Calculated properties

ordered Mg$_{0.5}$Zn$_{0.5}$Se [P$\bar{4}$m2], interstitial Mn, ordered alloy by DD-RSH-CAM (remark: this charge state isn't settled) -> shortest Mn–Se separation, defect charge +2 2.50 Å, shortest Mn–Se separation, defect charge +1 2.48 Å, shortest Mn–Se separation, defect charge -1 2.51 Å